CoMo<sub>3</sub>Zr<sub>2</sub> in No. 166 | r2SCAN | mean Zr Bader volume 14.7 Å3 | mean Mo Bader volume 19.3 Å3 | mean Co Bader volume 16.0 Å3
SnZr<sub>4</sub>Si in No. 124 | r2SCAN | main component V<sub>zz</sub> of the EFG tensor at Zr 3.44 ×10²¹ V/m² | asymmetry parameter η of the Zr EFG tensor 0.57 | absolute value of eQV_zz/h at the zirconium nucleus 14.6 MHz | highest nuclear quadrupole resonance frequency of zirconium 4.16 MHz | main component V<sub>zz</sub> of the EFG tensor at Sn 17.3 ×10²¹ V/m² | asymmetry parameter η of the Sn EFG tensor 0.00
BiNa<sub>3</sub>O<sub>3</sub> in No. 217 | r2SCAN | rigidity modulus 28.9 GPa | tensile modulus 71.4 GPa | negative ratio of transverse to axial strain 0.24 | calculated density 4.88 g cm⁻³ | bulk modulus 45.0 GPa | universal anisotropy index A^U 0.01
GaZn<sub>3</sub>Pt<sub>4</sub>Ca<sub>2</sub> in No. 115 | r2SCAN | C<sub>11</sub> 137 GPa | C<sub>12</sub> 76.8 GPa | C<sub>13</sub> 106 GPa | C<sub>33</sub> 163 GPa | C<sub>44</sub> 25.7 GPa | C<sub>66</sub> 30.6 GPa